Relaxed structures from a DFT study of the gas-phase oxidative addition Rh(hfac)(CO)2 + H2O → RhH(hfac)(OH)(CO)2; hfac: hexafluoroacetylacetonate

They can include metastable forms and fragments. Learned potentials proposed many of the starting structures.

A free molecule (7 C, 6 F, 3 H, 5 O and 1 Rh atoms, singlet), relaxed in ωB97X-D3(BJ):
22
pbc="F F F"
Rh -1.553 -0.959 -0.42
C -2.421 -2.487 0.269
O -2.964 -3.362 0.731
C -1.088 -1.716 -2.161
O -0.845 -2.122 -3.186
H -2.915 -0.559 -0.984
O -1.959 -0.127 1.308
H -2.698 0.484 1.204
O -0.83 0.855 -1.013
C 0.203 1.383 -0.507
C 1.174 0.84 0.327
H 1.988 1.483 0.652
C 1.19 -0.512 0.73
O 0.365 -1.412 0.481
C 2.413 -1.013 1.539
F 3.182 -0.012 1.994
F 2.018 -1.742 2.588
F 3.177 -1.793 0.751
C 0.362 2.852 -0.962
F 0.503 2.903 -2.297
F 1.428 3.456 -0.414
F -0.728 3.559 -0.63
